DFT results

amorphous Ga-Zn oxide (Ga:Zn = 1:2), Zn atom (bonded to 4 O; 3.36 Å from the defect) at an O vacancy (charge 0; the missing O was bonded to 1 Ga and 2 Zn; nearest metals Zn at 1.6 Å, Zn at 1.6 Å, Ga at 1.6 Å, Zn at 3.3 Å and Zn at 3.4 Å)
functional: HSE06 on r²SCAN geometries
remark: such values missed their lab check; a learned potential made the glass
quadrupole coupling C_Q of ⁶⁷Zn: 12.7 MHz

non-crystalline Ga-Zn oxide of metal composition Ga:Zn = 1:5, Zn atom (bonded to 4 O at 1.89 to 2.08 Å), defect-free, melt-quenched sample 6
functional: r²SCAN with semicore states
remark: such values missed their lab check; a learned potential made the glass
quadrupole coupling C_Q of ⁶⁷Zn: -27.5 MHz